DFT results

Ru3RhAl4 (P4/mmm), P4/mmm order with 50% unlike pairs
functional: rVV10
energy relative to the Im-3m ordering: -3.355 meV/atom

CsRb3Au4 (P4/mmm), P4/mmm order with 50% unlike pairs
functional: PET-OMAD-S (machine-learned potential)
energy relative to the Im-3m ordering: -0.144 meV/atom

Co4Al3Fe (P4/mmm), P4/mmm order with 33% unlike pairs
functional: DFT-LDA
remark: doubtful: it includes the strain energy of another functional's geometry
energy relative to the Im-3m ordering: 11.74 meV/atom